Computed values

When the (010) surface of PrVO₃ (P2₁/c, #14) (on: cation) is calculated with r2SCAN+U (remark: with the H2O and NH3 split), the adsorption energy difference (H₂O minus NH₃) at a metal or metalloid cation site is -0.59 eV.

We ran r2SCAN+U on the (112̄) surface of CaLaFeSbO₆ (P1, #1) (remark: with the H2O and NH3 split) and found that its adsorption energy difference (H₂O minus NH₃) at a metal or metalloid cation site is -0.52 eV.